First-principles data

Task: estimate the ωB97X-D3(BJ) result for gaseous Ru(NH2)2(tmm)(CO)2 (tmm: trimethylenemethane) (remark: a species has a lower, rearranged form).
Answer: dipole moment 1.76 D

Q: What does r2SCAN give for a W<sub>Si</sub> center in sinoite (Si<sub>2</sub>ON<sub>2</sub>) (remark: the spin is unsure)?
A: The local moment on the W atom (charge -1, in its PAW sphere) is 0.72 μB.

Task: estimate the r2SCAN+rVV10 result for tetragonal Hf<sub>0.5</sub>Zr<sub>0.5</sub>O<sub>2</sub>:La,P (P42/nmc, 6.25% La and 6.25% P relative to all cations) (0 GPa, Hf<sub>14</sub>Zr<sub>14</sub>La<sub>2</sub>P<sub>2</sub>O<sub>64</sub> quasirandom supercell, single configuration) (remark: the tetragonal cell is distorted, and is tetragonal only on average).
Answer: mean Bader charge of La 2.17 e, mean Bader charge of Hf 2.73 e, mean Bader charge of Zr 2.69 e, mean Bader charge of P 3.87 e and mean Bader charge of O -1.38 e

Task: estimate the HSE06 on r2SCAN geometries result for a Zn atom (bonded to 4 O; 3.77 Å from the defect) at an O vacancy (charge 0; the missing O was bonded to 2 In and 1 Zn; nearest metals Zn at 1.6 Å, In at 1.9 Å, In at 2.3 Å, Zn at 2.7 Å and Zn at 3.1 Å) in amorphous In-Zn oxide (In:Zn = 1:3) (remark: such values missed their lab check; a learned potential made the glass; it may ionize in a larger cell).
Answer: quadrupole coupling C_Q of ⁶⁷Zn 10.2 MHz

Q: What does HSE06-D3(BJ)//r2SCAN+rVV10 give for the etch reaction 1/2 Y2O3(s) + 3 Hacac(g) → Y(acac)3(g) + 1.5 H2O(g) of solid Y<sub>2</sub>O<sub>3</sub> (Ia-3) (remark: only r2SCAN+rVV10 has a lab check's verdict)?
A: The overall reaction energy per atom removed is -0.13 eV.

Task: estimate the harmonic transition-state theory on RPBE//rev-vdW-DF2 result for the reaction Si2H6* + Cl* → SiH3SiH2* + HCl* on Rh(111) precovered with 4.0 Cl per nm² (1.01 nm² cell) (remark: an adsorbed state may be short-lived; a bond is so stretched that an adsorbate may be little more than its pieces; the path may rise further; only an estimate, as no saddle converged; further bonds break past the saddle).
Answer: log10 of the backward rate constant in s⁻¹ (300 °C, per site at unit coverages) -2.4

Q: What does r2SCAN give for a Ga atom (bonded to 4 O; 2.89 Å from the defect) at interstitial H (charge -1; as a hydroxyl; nearest metals Ga at 2.4 Å, Ga at 2.5 Å, Zn at 2.8 Å, Ga at 2.9 Å and Ga at 3.1 Å) in amorphous InGaZnO4 (remark: not checked against measurements; a learned potential made the glass; metals trap two of the electrons, and in HSE06 such forms are almost never as stable as charge +1; without the cell's charged background, about 0.2 eV higher per unit of positive charge; with the core hole its sign may differ)?
A: The initial-state Ga 1s binding-energy shift (relative to its element's mean in the defect-free film) is 0.23 eV and the initial-state Ga 1s binding-energy shift (relative to the same atom without the defect) is 0.10 eV.

Q: What does HSE06 give for wz-AlN with Zr and compensating vacancies on 18.8% and 6.25% of the cation lattice sites, respectively (0 GPa, Al<sub>36</sub>Zr<sub>9</sub>N<sub>48</sub> quasirandom supercell, single configuration)?
A: The longitudinal sound speed along c at open circuit is 8.53 km/s.

Q: What does B2GP-PLYP-D3(BJ)//ωB97X-D3(BJ) give for the gas-phase electron-impact dissociative ionization e + CoO(OH) → Co(OH)⁺ + O + 2e (remark: not checked against measurements)?
A: The thermochemical threshold energy at 0 K is 12.60 eV.

Task: estimate the LAK on r2SCAN geometries result for a Zn atom (bonded to 5 O; 3.33 Å from the defect) at interstitial H (charge +1; as a hydroxyl; nearest metals In at 2.5 Å, In at 2.6 Å, Zn at 2.7 Å, In at 2.8 Å and Zn at 2.8 Å) in a-InGaZnO (In:Ga:Zn = 1:1:2) (remark: such values missed their lab check; a learned potential made the glass).
Answer: quadrupole coupling C_Q of ⁶⁷Zn -5.8 MHz

Task: estimate the r2SCAN+rVV10 with PBEsol's Born charges and ε∞ result for rutile TiO2 with 2 Ga for Ti and 1 O vacancy in 8 formula units (lowest arrangement found, (101) film clamped to the lattice of SnO2, space group P1, the ideal rutile cell's axes, single domain at 0 K and fixed strain) (remark: this method missed its lab check; for one orientation of the dopants; the cell is polar, so this may be a frozen ferroelectric's response; undoped rutile TiO2 comes out much too soft).
Answer: lowest principal static permittivity 49.9, middle principal static permittivity 84.6 and highest principal static permittivity 101

Q: What does LAK on r2SCAN geometries give for an O atom (neighbours Zn at 1.94 Å (which has 4 O), Zn at 1.94 Å (4 O), Zn at 1.99 Å (4 O), In at 2.35 Å (6 O); 2.37 Å from the defect) with the most spin in its sphere at interstitial H (charge 0; as H on metal; nearest metals Zn at 1.8 Å, Zn at 2.0 Å, In at 2.2 Å, Zn at 3.1 Å and Zn at 3.1 Å) in amorphous In-Zn-O with In:Zn = 1:2 (remark: a learned potential made the glass; the structure isn't a minimum in HSE06; this form is never the stable one in HSE06)?
A: The isotropic ¹⁷O hyperfine coupling is -43.0 MHz, the principal ¹⁷O hyperfine value (smallest in size) is -11.0 MHz, the principal ¹⁷O hyperfine value (middle in size) is -12.0 MHz and the principal ¹⁷O hyperfine value (largest in size) is -107 MHz.

Task: estimate the r2SCAN+rVV10 result for a regular Si-O bond near the interface of HfO2/SiO2 on Si0.75Ge0.25(001) strained to Si (0.5 Å into the amorphous SiO2 from interface 1, the upper (001) face of Si0.75Ge0.25 against SiO2, total charge 0, reaction: Si-O + H2O → Si-OH + H-O) (remark: one path at one site in one model; the end differs between HSE06 and r2SCAN; not checked against measurements).
Answer: reverse barrier 0.69 eV and reaction energy (final less initial state) 2.01 eV

Task: estimate the HSE06 result for a Cu<sub>i</sub> center in B-Ta<sub>2</sub>O<sub>5</sub> (remark: a lower state may be missing; this method missed its lab check on levels).
Answer: zero phonon line (hole capture at charge +1) 2.62 eV, relaxation energy (hole capture at charge +1) 1.38 eV, mean phonon energy (hole capture at charge +1) 51 meV, lower bound on the Huang Rhys factor (hole capture at charge +1) 27.0, classical barrier to nonradiative capture (hole capture at charge +1) 0.28 eV and emission peak if radiative (hole capture at charge +1) 1.23 eV

Q: What does ωB97M-V/C-PCM//B3LYP-D4 give for Ga-P bond breaking by H2O in the water-solvated Ga(OH)<sub>2</sub>(H<sub>2</sub>O)-PH<sub>2</sub> cluster model of GaP (no further explicit waters, etchant at 1 mol/L, hydrolysis) (remark: this method missed its lab check; includes the metal's uptake of water; the metal may hold too few waters)?
A: The Gibbs energy of the reactant complex relative to the separated reactants (25 °C) is -2.8 kJ/mol, the Gibbs energy of the first transition state relative to the separated reactants (2 H transfers, 25 °C) is 82.3 kJ/mol, the Gibbs energy of the intermediate relative to the separated reactants (with the bond whole and no new group other than water on the metal, 25 °C) is 15.1 kJ/mol and the Gibbs energy of the product complex relative to the separated reactants (25 °C) is 4.5 kJ/mol.

Q: What does r2SCAN with HSE06 band edges give for interstitial N in HfO2 (Pca21) (remark: a lower state may be missing; a charge may not be stable; the host's gap may be too narrow)?
A: The transition level above valence band (+3/+2) is 1.19 eV, the transition level below conduction band (+3/+2) is 4.89 eV, the transition level above valence band (+2/+1) is 1.29 eV and the transition level below conduction band (+2/+1) is 4.79 eV.

Task: estimate the scalar-relativistic MP2 result for an isolated pair of neutral Ne and Sr atoms (lowest electronic state found, head-on collision, by centre-of-mass energy) (remark: not checked against measurements).
Answer: distance of closest approach (at 1 eV) 2.135 Å, distance of closest approach (at 3 eV) 1.825 Å, distance of closest approach (at 10 eV) 1.515 Å, distance of closest approach (at 30 eV) 1.225 Å, distance of closest approach (at 100 eV) 0.911 Å and distance of closest approach (at 300 eV) 0.684 Å

Q: What does ωB97M-V//ωB97X-D3(BJ) give for gaseous PEt (name: ethylphosphorus)?
A: The change in the cation's energy on relaxing from the neutral's geometry is -0.72 eV and the change in the anion's energy on relaxing from the neutral's geometry is -0.04 eV.

Q: What does r2SCAN+rVV10 give for Al substituting for Ti at the coincidence interface of C54 TiSi2(001) with two sheets of graphene (one solute atom per 0.59 nm², matched at 1:4 surface cells, rotated by 0.1°, graphene strained by -2.8% and -3.4%, with a the shortest axis and c the longest) (remark: the same calculation in r2SCAN missed its lab check; an idealized interface, with no sites tried inside the graphene)?
A: The Rice-Wang change in the work of separation per solute atom (negative if embrittling) (solute on the TiSi2 fracture surface) is -0.69 eV and the change in the work of separation per area (solute on the TiSi2 fracture surface) is -0.19 J/m².

Q: What does ωB97M-V/C-PCM//B3LYP-D4 give for the aqueous cleavage of the Ti-O bond of TiF3-OTi(OH)3 (a cluster model of TiO2) by HCl (3 further explicit waters, etchant at 1 mol/L, its parts already together, a path on which the metal first binds the new group) (remark: this method missed its lab check; includes the metal's uptake of water; the metal may hold too few waters; forms with a further bridge, which can be much lower, were left out)?
A: The Gibbs energy of the product complex relative to the separated reactants (25 °C) is -27.0 kJ/mol.

Task: estimate the HSE06 result for the F<sub>O</sub>–Cu<sub>Zn</sub> center in ZnO (charge +1, spin 1/2, about Cs symmetry, nucleus: Zn with 4 O at 1.96 to 1.97 Å, 3.32 Å from the atom with the most spin, mean of 2 alike) (remark: the isotropic part lacks core polarization).
Answer: isotropic ⁶⁷Zn hyperfine coupling a -1.29 MHz and axial ⁶⁷Zn hyperfine coupling b (A∥ = a + 2b) 0.24 MHz

Q: What does rev-vdW-DF2 give for GaMe3 adsorbed on Ir(111), with a quarter layer of O in fcc hollows (2×2) (coverage 0.98 per nm², reacted: split into GaCH3 (on Ir) and 2 × CH3 (on Ir), 2 Ga-C bonds opened) (remark: not checked against measurements; other products may be lower)?
A: The reactive adsorption energy from the gas (negative if exothermic) is -3.01 eV.

Task: estimate the detailed balance with unit sticking on optB88-vdW//rev-vdW-DF2 result for RuO2 adsorbed on Al-terminated RuAl(100) (remark: the same calculation in rev-vdW-DF2 missed its lab check on binding energies).
Answer: log10 of the desorption rate constant in s⁻¹ (200 °C) -50.2, log10 of the desorption rate constant in s⁻¹ (300 °C) -38.4 and log10 of the desorption rate constant in s⁻¹ (400 °C) -30.2

Q: What does r2SCAN-D4//ωB97X-D3(BJ) give for the gas-phase dissociative ionization e⁻ + IrCp(PF3) → Ir(PF3) + Cp⁺ + 2 e⁻ (remark: not checked against measurements; a ground state's spin is unsure)?
A: The thermochemical threshold energy at 0 K is 11.48 eV.